Crystal & Case & Method & Remark & Hf 4f7/2 binding energy shift relative to the substrate peak [eV] \\
\hline
aminated (001)-oriented monoclinic HfO2 with surface densities of 3.8 nm⁻² for bridging NH2 and 3.8 nm⁻² for bridging OH & surface Hf atom (bonded to 6 O; 1.7 Å below the adsorbate-free surface's top heavy atom) beside intact adsorbed hexafluoroacetylacetone (enol), coverage 0.95 per nm² & HSE06 ΔSCF on r2SCAN+rVV10 geometries & its lab check passed, but had no case like this; the surface is metastable, as it has a lower form; at best metastable, as a reacted form is lower; a bond of the surface opens; less sure for a transition metal in a compound & 0.07 \\